Task: estimate the r2SCAN+U result for TiIn<sub>3</sub>Cl<sub>2</sub>F<sub>4</sub> in P4/mmm.
Answer: maximum on-site magnetic moment 0.70 μB, volume magnetization μ<sub>0M</sub> 0.00 T and energy of the lowest non-ferromagnetic order relative to the ferromagnetic state -28 meV per magnetic atom

Task: estimate the r²SCAN result for CoCs<sub>6</sub>Se<sub>2</sub>Br<sub>5</sub> in I-4m2.
Answer: magnetic moment 0.00 μB per atom

Q: What does r²SCAN give for Au<sub>2</sub>LiNaGe<sub>2</sub> in Imm2?
A: The V/N is 19.0 Å³ per atom.

Q: What does r2SCAN+U give for Fe<sub>3</sub>Pb<sub>2</sub>O<sub>6</sub>Br in P-1?
A: The maximum on-site magnetic moment is 3.97 μB, the volume magnetization μ<sub>0M</sub> is 0.00 T and the energy of the lowest non-ferromagnetic order relative to the ferromagnetic state is -9 meV per magnetic atom.